DFT results

formula  system  method  electron affinity [eV]
beta-NaFeO2-type MgSiN$_2$  (010) face, 16.2 Å slab  vdW-DF2  2.57